Calculated properties

compound  case  method  remark  0 K thermochemical threshold energy [eV]
electron-impact dissociative attachment of OsO₃F₂ gas forming OsO₂F₂ and O⁻  -  PBE0-D3(BJ)//ωB97X-D3(BJ)  not checked against measurements  2.05
gas-phase dissociative electron attachment e⁻ + SiCpF3 → SiF3 + Cp⁻  -  ωB97M-V//ωB97X-D3(BJ)  not checked against measurements  1.76
gas-phase ion-pair formation e⁻ + GeMe2Cl2 → GeMe2Cl⁺ + Cl⁻ + e⁻  -  ωB97M-V//ωB97X-D3(BJ)  not checked against measurements  7.59
gas-phase dissociative ionization e⁻ + ScCl2(NEtMe) → ScCl(NEtMe)⁺ + Cl + 2 e⁻  -  B2GP-PLYP-D3(BJ)//ωB97X-D3(BJ)  not checked against measurements  11.07
gas-phase dissociative electron attachment e⁻ + HfF4(PMe3) → HfF3(PMe3)⁻ + F  -  B2GP-PLYP-D3(BJ)//ωB97X-D3(BJ)  not checked against measurements  6.58
the gas-phase dissociative electron attachment e⁻ + HfCl(NH2)2 → Hf(NH2)2⁻ + Cl  -  PBE0-D3(BJ)//ωB97X-D3(BJ)  not checked against measurements  5.12
gas-phase ion-pair formation e⁻ + SnMe3(NCO) → SnMe3⁺ + NCO⁻ + e⁻  -  r2SCAN-D4//ωB97X-D3(BJ)  not checked against measurements  7.07
gas-phase dissociative ionization e⁻ + CuF(vtms) → Cu(vtms) + F⁺ + 2 e⁻  vtms: vinyltrimethylsilane  PBE0-D3(BJ)//ωB97X-D3(BJ)  not checked against measurements  23.03
gas-phase dissociative electron attachment e⁻ + ZnEt2(thf) → ZnEt(thf)⁻ (as loosely held pieces) + C2H5  thf: tetrahydrofuran  ωB97M-V//ωB97X-D3(BJ)  not checked against measurements  2.12
the gas-phase dissociative ionization e⁻ + InEt3 → InEt2 + C2H5⁺ + 2 e⁻  -  CCSD(T)//ωB97X-D3(BJ)  not checked against measurements  10.57
gas-phase dissociative electron attachment e⁻ + TiCpBr → TiCp + Br⁻  -  CCSD(T)//ωB97X-D3(BJ)  not checked against measurements; a ground state's spin is unsure  1.63
electron-impact fragmentation of HfCl₄(OH₂) gas into the cation HfCl₃(OH₂)⁺ and the atomic anion Cl⁻  -  ωB97M-V//ωB97X-D3(BJ)  not checked against measurements  7.64
gas-phase ion-pair formation e⁻ + Si(tBu)F3 → SiF3⁻ + tBu⁺ + e⁻  -  B2GP-PLYP-D3(BJ)//ωB97X-D3(BJ)  not checked against measurements  8.26
electron-induced loss of a singly charged hydrogen cation from gas-phase CH₂FCHF₂ leaving neutral CHF₂CHF and 2 free electrons  parent molecule: 1,1,2-trifluoroethane  r2SCAN-D4//ωB97X-D3(BJ)  -  17.65
gas-phase dissociative electron attachment e⁻ + SiH2(NEt2) → SiH2⁻ + NEt2  -  PBE0-D3(BJ)//ωB97X-D3(BJ)  not checked against measurements  1.78
gas-phase ion-pair formation e⁻ + PH(OMe) → PH⁻ + OCH3⁺ (rearranged) + e⁻  -  r2SCAN-D4//ωB97X-D3(BJ)  not checked against measurements  9.61
the gas-phase dissociative electron attachment e⁻ + NiCl2(cod) → NiCl(cod)⁻ (rearranged) + Cl  cod: 1,5-cyclooctadiene  B2GP-PLYP-D3(BJ)//ωB97X-D3(BJ)  not checked against measurements; the double hybrid and the other functionals disagree  0.76
ZrHF⁻ + F dissociation channel of electron attachment to an isolated ZrHF₂ molecule  -  CCSD(T)//ωB97X-D3(BJ)  not checked against measurements; spin-contaminated  6.03
SiH⁻ + Cl dissociation channel of electron attachment to an isolated SiHCl molecule  -  ωB97M-V//ωB97X-D3(BJ)  not checked against measurements  3.38
gas-phase dissociative electron attachment e⁻ + SeH(NHMe) → Se(NHMe) + H⁻  -  PBE0-D3(BJ)//ωB97X-D3(BJ)  not checked against measurements  2.07
gas-phase ion-pair formation e⁻ + FeCpH → FeH⁺ + Cp⁻ + e⁻  -  r2SCAN-D4//ωB97X-D3(BJ)  not checked against measurements  9.68
gas-phase dissociative electron attachment e⁻ + SnMe(OH)3 → SnMe(OH)2 + OH⁻  -  ωB97M-V//ωB97X-D3(BJ)  not checked against measurements  2.21
gas-phase dissociative ionization e⁻ + GeMe(NH2)3 → Ge(NH2)3⁺ + CH3 + 2 e⁻  -  r2SCAN-D4//ωB97X-D3(BJ)  not checked against measurements  9.19
the gas-phase ion-pair formation e⁻ + BOI → BI⁺ + O⁻ + e⁻  -  PBE0-D3(BJ)//ωB97X-D3(BJ)  not checked against measurements  16.19